[GGA-PBEsol] 6-atom niobium nucleus on α-cristobalite SiO2(101) bearing 4.9 single (non-geminal) silanols per nm², lowest-energy structure found, unreacted with the surface (remark: the same calculation in r2SCAN+rVV10 missed its lab check; rests on an intact structure that is metastable against reacting with the surface): per-atom dissociation energy of the supported cluster into isolated adatoms = 4.02 eV, E_form per atom (vs. bulk metal) = 2.64 eV, energy cost of dividing into two surface-bound clusters with 4 and 2 atoms = 5.52 eV, energy cost of dividing into two surface-bound clusters with 3 and 3 atoms = 5.49 eV
[GGA-PBEsol] Mg_2/CH3–Si(111) (one CH3 on each top-layer Si atom), lowest-energy structure found, unreacted with the surface (remark: the same calculation in r2SCAN+rVV10 missed its lab check): per-atom dissociation energy of the supported cluster into isolated adatoms = 0.09 eV, energy to remove one atom from the cluster as an isolated adatom = 0.18 eV, E_form per atom (vs. bulk metal) = 1.57 eV, E_b = (E_slab + n E_atom − E_cluster/slab)/n = 0.15 eV